Simulation summary

SiMe3Cl adsorbed on fluorinated monoclinic HfO2(001), with 7.6 bridging F per nm², coverage 0.95 per nm², intact / r2SCAN+rVV10 (remark: one of several forms of this termination; the surface is metastable, as it has a lower form; at best metastable, as a reacted form is lower in r2SCAN+rVV10) / shortest bond from adsorbate Cl to surface Hf 2.81 Å / largest change in Si–Cl bond distance upon adsorption 0.055 Å
Si2Cl6 adsorbed on the Si-terminated HfSi(210) surface (b < c < a) / rev-vdW-DF2 (remark: a pose with a barely broken bond is lower; some starts fell apart, so it may be short-lived) / shortest Cl–Hf bond length between adsorbate and surface 2.64 Å / shortest silicon-silicon bond from adsorbate to surface 2.38 Å / r_max(Cl–Si), adsorbate-internal bonds 2.36 Å / d_Si–Si of the adsorbed species 2.54 Å